Simulation summary

Compound & Case & Method & Remark & Binding energy E$_b$ of the germanium 3d5/2 level with respect to the vacuum level of the surface without adsorbates (calibrated to one measured line) [eV] & XPS chemical shift of Ge 3d5/2 from the substrate component [eV] & ΔBE_initial(Ge 3d5/2) vs. substrate peak [eV] & Final-state component of the Ge 3d5/2 CLS (referenced to the substrate line) [eV] \\
\hline
bare Ge(100) slab with p(2×2) dimer buckling & surface Ge atom (bonded to 3 Ge, and to Ti of the adsorbate; 0.4 Å below the adsorbate-free surface's top heavy atom) beside intact adsorbed TiCl4, adsorption density 0.78 nm⁻² & r2SCAN ΔSCF on r2SCAN+rVV10 geometries & its lab check passed, but had no case like this; a 3p hole stands in for the 3d one & 33.56 & -0.24 & -0.21 & -0.03 \\